Calculated properties

DFT-PBEsol gives Tl4As3Bi (space group P-43m) a cell volume per atom of 32.7 Å^3/atom.

DFT-r2SCAN gives YCoAl5 (space group P4/mmm) a basal-plane resistivity due to electron-phonon scattering at 300 K of 7.672 μΩ·cm, a c-axis resistivity due to electron-phonon scattering at 300 K of 25.14 μΩ·cm, a dimensionless electron–phonon coupling λel-ph of 0.195 and a mean free path of electrons at 300 K of 18.70 nm.

DFT-r2SCAN gives PdZn3 (space group I4/mmm) a resistivity ρ at 300 K of 9.0 μΩ·cm.

DFT-PBEsol gives Cr3Co4Ge2 (space group P-3m1) a mass density of 8.796 g/cc, a ⟨dNN⟩ of 2.422 angstrom, a cell length a of 3.969 angstrom, a lattice parameter c of 7.429 angstrom and a mean bond length between the Cr site and its 8 nearest neighbours of 2.448 angstrom.

PET-OMat-S (machine-learned potential) predicts that LaTi2Ga2 (space group I4/mmm) has a formation energy per atom of -0.38 eV atom⁻¹.

DFT-PBEsol gives Cd2MgZn3S6 (space group P1) (remark: without LO-TO splitting) an ω_max(Γ) of 364 cm⁻¹.

DFT-HSE06 predicts that MgCuAl (space group Imma) (at 20 GPa) has a cell volume per atom of 13.5 Å^3/atom.

DFT-PBEsol predicts that RhCu2In (space group P4/mmm) (-1.2% uniaxial deformation along [001]) (remark: without LO-TO splitting) has an ω_max(Γ) of 230 cm⁻¹.

DFT-r2SCAN predicts that InAl2PAs2 (space group I-4m2) (at 3 GPa) has a cell volume per atom of 22.8 Å^3/atom.

mBEEF gives KHg2AlS4 (space group I222) (at 1.5 GPa) a cell volume per atom of 25.7 Å^3/atom.

DFT-HSE06 predicts that La3AgAl3Ge2 (space group P-62m) has a calculated bandgap energy of 0.00 eV.

DFT-r2SCAN gives Tl3Cd2Cl7 (space group I4/mmm) a me* of 0.50 m_e.